Calculated properties

Task: estimate the DFT (r2SCAN) result for an As dangling bond (backed by two Ga and one In) near the interface of Al2O3 on In0.5Ga0.5As(110) (1.1 Å into the In0.5Ga0.5As from interface 2, the lower (110) face of In0.5Ga0.5As against Al2O3, total charge +1, reaction: As-H → bare As + H in a nearby bond) (remark: one path at one site in one model; the products have a lower arrangement; only H's modes are counted; not checked against measurements).
Answer: zero-point energy of the transition state minus that of the reactant state, with hydrogen -0.110 eV, change in forward barrier height due to zero-point energy, deuterated -0.078 eV, zero-point energy correction to the reverse barrier for hydrogen -0.086 eV, zero-point vibrational energy correction to the reverse activation barrier, deuterium isotope -0.061 eV, ZPE correction to ΔE<sub>rxn</sub> with ordinary hydrogen (protium) -0.024 eV and ΔZPE of reaction for D -0.017 eV

Task: estimate the r2SCAN ΔSCF on r2SCAN+rVV10 geometries result for a C atom (in CH5InN; bonded to 3 H and In) of the adsorbed product of the step O-InMe2* + NH3 → O-InMe(NH2)* + CH4 (earlier: InMe3 binds at O-H and loses Me as CH4) on low-cristobalite SiO<sub>2</sub> (101) facet terminated by single silanols at 4.9/nm² (adsorbed at an areal density of 0.61/nm²) (remark: not checked against measurements; the product may have lower forms).
Answer: C 1s XPS chemical shift vs. gas-phase In(CH3)3 (C bonded to 3 H and In) 0.75 eV, ΔBE_initial(C 1s) vs. C bonded to 3 H and In in gas-phase InMe3 1.32 eV and final-state (screening) part of the C 1s shift relative to C bonded to 3 H and In in gaseous InMe3 -0.57 eV

Task: estimate the PBEsol ΔSCF on r2SCAN+rVV10 geometries result for a C atom (bonded to 3 H and N; C-N 1.49 Å; one of 5 alike) of intact adsorbed Al(NMe2)3 on CoSi<sub>2</sub>(111) (bare, Si-Co-Si termination) (adsorbed at an areal density of 0.91/nm²) (remark: not checked against measurements).
Answer: core-level C 1s binding-energy shift (relative to C bonded to 3 H and N in gaseous Al(NMe2)3, after adding the adsorbate-free surface's work function) -0.41 eV

Q: What does hybrid DFT (HSE06) give for a molybdenum–nitrogen defect pair (Mo<sub>In</sub>–N<sub>O</sub>) in bixbyite In<sub>2</sub>O<sub>3</sub> (space group Ia-3) (lowest formation energy configuration for each q) (remark: its two charges lie on unlike sites or axes; not checked against measurements)?
A: The (+2/+1) defect level above the top of the valence band is 2.25 eV, the linear pressure coefficient of ε(+2/+1) − E<sub>VBM</sub> is -14 meV/GPa and the pressure coefficient of the depth of the (+2/+1) charge transition level below the conduction band edge is 51 meV/GPa.

Q: What does r2SCAN ΔSCF give for O on N's site next to Zr on Al's site in wurtzite AlN (space group P63mc) (charge -2, atom: Al with 1 O at 1.86 Å and 3 N at 1.93 to 1.97 Å, 1.9 Å from the defect) (remark: such values missed their lab check, which had only other elements)?
A: The Al 2p BE shift vs. pristine crystal is -1.32 eV, the Al 2p initial-state CLS vs. defect-free bulk is -0.85 eV and the screening contribution to the Al 2p binding-energy shift with respect to the pristine crystal is -0.47 eV.

Task: estimate the DFT (r2SCAN) result for selenium replacing fluorine (Se<sub>F</sub>) in rhombohedral AlF<sub>3</sub>.
Answer: nearest-neighbour Se–F distance, charge state +5 1.69 Å, Se dopant offset from the lattice site at q = +5 0.97 Å, nearest-neighbour Se–F distance, charge state +4 1.75 Å, Se dopant offset from the lattice site at q = +4 1.50 Å, nearest-neighbour Se–F distance, charge state +3 1.81 Å and Se dopant offset from the lattice site at q = +3 1.50 Å

Task: estimate the binary-encounter-Bethe (BEB) theory on G0W0 levels//ωB97X-D3(BJ) result for gaseous Mg(NH2)2 (name: diamidomagnesium) (remark: not checked against measurements).
Answer: total cross section for ionization by electron impact at 70 eV 8.98 Å², total cross section for ionization by electron impact at 100 eV 8.58 Å², total cross section for ionization by electron impact at 200 eV 6.66 Å², total cross section for ionization by electron impact at 500 eV 3.84 Å² and total cross section for ionization by electron impact at 1000 eV 2.31 Å²

Task: estimate the hybrid DFT (HSE06) result for interstitial antimony (Sb<sub>i</sub>) in rocksalt MgO (lowest-energy structure on the migration pathway) (remark: not checked against measurements).
Answer: lowest principal elastic dipole moment at charge -1 and E<sub>F</sub> = E<sub>v</sub> (positive sign: defect expands the lattice) 48.3 eV, intermediate principal value of the force dipole tensor (elastic dipole, positive for dilation of the crystal) in the -1 charge state, E<sub>F</sub> at the valence band top 58.5 eV and highest principal component of the elastic dipole tensor, P<sub>max</sub> (charge state -1, Fermi level at the valence band maximum, positive for expansion of the host) 58.5 eV

Task: estimate the r2SCAN+rVV10 result for RuO<sub>4</sub> on the clean Ti-terminated TiN(111) surface (associative (non-dissociative) adsorption at 1.08 nm⁻²) (remark: partly dissociated, with a bond stretched by over 18%; may include a change of the slab's magnetic state; the slab's magnetism is unchecked; the slab's magnetism is probably much exaggerated; at best metastable, as a reacted form is lower in r2SCAN+rVV10).
Answer: Bader charge on the adsorbate (net, positive for electron loss) -3.33 e, adsorbate-induced work function change 0.35 eV and adsorbate spin magnetic moment from Hirshfeld partitioning (absolute value) 0.03 μB

Q: What does LAK on r2SCAN geometries give for an In atom (bonded to 5 O at 2.03 to 2.24 Å) in amorphous In-Zn oxide (In:Zn = 2:1) (defect-free, quenched sample 6) (remark: such values missed their lab check, which had only other elements; a learned potential made the glass)?
A: The C_Q (e²qQ/h) of ¹¹⁵In is -267 MHz.

Task: estimate the DFT (r2SCAN) result for interstitial gold (Au<sub>i</sub>) diffusion in nickel silicide Ni<sub>3</sub>Si (space group Pm-3m).
Answer: Bader charge on Au at the saddle point -1.18 e, local magnetic moment on Au in the transition state 0.02 μB, relaxation volume ΔV<sub>rel</sub> at the transition state 31.1 Å³, nearest gold-nickel distance at the transition state 2.26 Å and nearest gold-silicon distance at the transition state 2.29 Å

Task: estimate the DFT (r2SCAN) result for an O atom (bonded to 1 In and 2 Ga; 3.56 Å from the defect) at interstitial H (charge +1; as a hydroxyl; nearest metals Ga at 2.5 Å, Ga at 2.5 Å, Zn at 2.6 Å, In at 2.7 Å and In at 2.7 Å) in amorphous mixed oxide of indium, gallium and zinc in the atomic proportions 2:1:2 (remark: not checked against measurements; a learned potential made the glass; includes a lasting rearrangement of the glass; without the cell's charged background, about 0.2 eV higher per unit of positive charge; with the core hole its sign may differ).
Answer: initial-state O 1s core-level shift (CLS) from the mean O binding energy in the defect-free film 0.40 eV and O 1s binding energy shift in the initial-state approximation, relative to the same atom without the defect -0.14 eV

Q: What does optB86b-vdW on r2SCAN geometries give for indium diffusing by the vacancy mechanism in Ru-Ti compound RuTi (space group Pm-3m) (on the Ru sublattice, in a pair with one Ru vacancy) (remark: not checked against measurements; a structure wasn't relaxed in its final electronic state)?
A: The binding energy of the solute–vacancy pair (positive values mean binding) is 0.07 eV.

Q: What does TASK give for an O-vacancy–Cl complex near the interface of HfO<sub>2</sub> on SiO<sub>2</sub> on Si(001) (0.1 Å from the upper (001) face of Si, interface 1, into amorphous SiO<sub>2</sub>) (remark: one site in one model; one charge is only metastable; the passivant doesn't stay bonded at the defect; its rebonding leaves an atom further out short of a bond; its depth differs with its charge; the same calculation in HSE06 missed its lab check)?
A: The E(0/-1) − E<sub>V</sub>, with E<sub>V</sub> of Si is -1.98 eV.

Task: estimate the r2SCAN+rVV10 result for the reaction SH* → S* + H* (decomposition of an adsorbed fragment; the group's H moves to a surface As atom that is three or more bonds from its site, and its S atom bonds to a surface Al atom that is two bonds from its site) at two bonded surface atoms (Al-SH and As-H) on otherwise pristine AlAs(110) surface (cell area 1.36 nm²) (remark: the saddle covers only part of the step).
Answer: TS bond length of the new H-As bond 2.53 Å, TS bond length of the new S-Al bond 3.04 Å and TS bond length of the scissile S-H bond 1.36 Å

Task: estimate the r2SCAN on HSE06 geometries result for a tantalum–zirconium defect pair (Ta<sub>Hf</sub>–Zr<sub>Hf</sub>) in monoclinic HfO<sub>2</sub> (charge -1, spin 1, about C1 symmetry, nucleus: Zr with 7 O at 2.06 to 2.29 Å, part of the defect, 3.33 Å from the atom with the most spin) (remark: hardly checked against measurements for such a metal; the isotropic part lacks core polarization; in a test radical the isotropic part was over 25% off the all-electron value).
Answer: anisotropic component (A∥ − A<sub>iso</sub>)/2 of the ⁹¹Zr hyperfine tensor 1.06 MHz

Task: estimate the TASK on r2SCAN geometries result for Si3Ge (P-4m2) with Sb on 1.56% of the Ge sites (1.9×10²⁰ cm⁻³) (ordered alloy, periodic array of neutral dopants, at the undoped r2SCAN lattice, no spin-orbit coupling) (remark: not checked against measurements).
Answer: E<sub>F</sub> − E<sub>C</sub> (rigid-band approximation, undoped host at the same electron concentration) 0.267 eV and N(E<sub>F</sub>) of the undoped host with rigid bands filled to the same electron concentration 1.8e+21 per eV per cm³

Task: estimate the DFT (LDA) result for co-substituted layered hexagonal Al<sub>0.75</sub>Sc<sub>0.25</sub>N (no buckling allowed) with Si at a cation fraction of 4.17% and C at an anion fraction of 4.17% (fully relaxed Al<sub>34</sub>Sc<sub>12</sub>Si<sub>2</sub>C<sub>2</sub>N<sub>46</sub> supercell, one special quasi-random structure) (remark: not checked against measurements).
Answer: lattice constant a 3.370 Å and lattice parameter c 4.216 Å

Task: estimate the PW6B95-D3(BJ)//ωB97X-D3(BJ) result for the gas-phase protolysis InCp + N2H4 → In(NH2NH) + CpH.
Answer: reaction enthalpy ΔH<sub>r</sub> (298 K) 119.6 kJ mol⁻¹

Task: estimate the DFT (r2SCAN) result for decohesion between adjacent (011) planes in titanium silicide TiSi<sub>2</sub> (space group Cmcm) (C49-type (a < c < b), non-planar (corrugated) cut, the halves interpenetrating by 0.40 Å, both faces Si-terminated) (remark: not checked against measurements; this cut was chosen for its relaxed work, and a flat one may break fewer bonds).
Answer: rigid W<sub>sep</sub> (both faces together, unrelaxed) 3.70 J m⁻², ideal cleavage strength (rigid separation) 33.7 GPa, separation δ at maximum traction 0.6 Å and rigid separation energy per cut bond 0.63 eV

Q: What does DFT (r2SCAN) give for a Zn atom (bonded to 4 O; 2.64 Å from the defect) at interstitial H (charge +1; as a hydroxyl; nearest metals Zn at 2.4 Å, Zn at 2.5 Å, Zn at 2.5 Å, In at 2.6 Å and Zn at 2.6 Å) in amorphous oxide of In and Zn in the atomic ratio 1:2 (remark: such values missed their lab check; a learned potential made the glass)?
A: The ⁶⁷Zn NQCC (C_Q) is 24.4 MHz and the asymmetry parameter of the nuclear quadrupole interaction is 0.48.

Q: What does DFT (r2SCAN) give for antipolar orthorhombic (Pbca) Hf0.5Zr0.5O2 with Ca on 3.12% of the cation sites and W on 3.12% of the cation sites (stress-free, one quasi-random Hf15Zr15CaWO64 cell) (remark: not checked against measurements)?
A: The smallest pseudocubic lattice constant is 5.029 Å, the median of the three pseudocubic lattice parameters is 5.086 Å and the longest edge of the pseudocubic cell is 5.249 Å.

Task: estimate the harmonic transition-state theory on rev-vdW-DF2 result for the reaction Rh(Cp)* → Rh(cyclo[CCHCHCHCH])* + H* on Rh(100) (remark: this method missed its lab check on barriers).
Answer: log10 of the forward rate constant in s⁻¹ at 200 °C 5.6, log10 of the forward rate constant in s⁻¹ at 300 °C 6.8 and log10 of the forward rate constant in s⁻¹ at 400 °C 7.6

Task: estimate the PBEsol (partly with r2SCAN force constants) + T-matrix and Boltzmann transport result for K on Zn's site in wurtzite ZnO (space group P63mc) (charge -1, no free-carrier scattering, averaged over directions) (remark: the same calculation in r2SCAN missed its lab check on dopants that give free carriers; the defect's scattering is probably a little low).
Answer: threshold defect concentration (10% decrease in lattice thermal conductivity κ<sub>lat</sub>, 300 K) 1.2e+19 per cm³ and threshold defect concentration (50% decrease in lattice thermal conductivity κ<sub>lat</sub>, 300 K) 2.3e+20 per cm³